## tetragonal BaTiO3 (P4mm, tetragonal), +2.4% strain along the [001] axis, no transverse cell relaxation
SevenNet-0+D3(BJ) (machine-learned potential) results
lowest optical phonon frequency at Γ (imaginary shown as negative): -77.87 cm⁻¹

## cubic SrRuO3, at a pressure of 5 GPa
DFT (r2SCAN) results
D(E) averaged from about 0.2 eV below to about 0.2 eV above E_F: 0.231 states/eV per atom
near-E_F spin polarization: -64.90 %
largest local magnetic moment (spin contribution): 1.439 Bohr magnetons
expt.: SrRuO3 (perovskite, Pnma) at ambient pressure: ordered moment = 1.4 μB (for Ru, neutron diffraction)

## WPBr, sheet
hybrid DFT (HSE06) results
remark: doubtful
electron affinity χ: 5.51 eV

## Sr2H2ClBr (P4mm, tetragonal)
GLLB-SC results
effective mass of electrons: 0.54 m_e

## BiTaC2 (R3m)
PBE0 results
calculated energy gap: 1.83 eV

## GeBi2S2Te2 (R3m, rhombohedral)
rVV10 results
remark: doubtful: the gap is so narrow that the bands may be crossed or inverted
calculated energy gap: 0.12 eV

## cubic Laves phase CaIr2
DFT-PBE results
theoretical density: 12.94 g cm⁻³
⟨d_NN⟩: 2.835 angstrom
unit-cell edge length a: 7.582 angstrom
avg. NN distance at the Ca site (16 neighbors): 3.178 angstrom
expt.: a = 7.545 Å (C15)

## SnSiSe4 (C2, monoclinic), biaxially strained by -4.5% in the (010) plane
DFT-PBEsol results
maximum first-shell Si–neighbour separation r_max: 2.300 angstrom
lattice strain perpendicular to the (010) planes: 3.309 %